When a surface O atom (bonded to 2 Ga, and to Al of the adsorbate; level with the adsorbate-free surface's top heavy atom) beside reacted AlCl3 (split into AlCl2 (on Ga and O) and Cl (on Ga)) on clean (010) surface of β-Ga₂O₃ (adsorbed at an areal density of 0.73/nm²) is calculated with r2SCAN+rVV10 (remark: the surface is metastable, as it has a lower form; other products may be lower), the d_min(O–Ga) is 1.90 Å, the maximum O–Ga bond length is 1.93 Å and the r(O_surf–Al_ads) is 1.75 Å.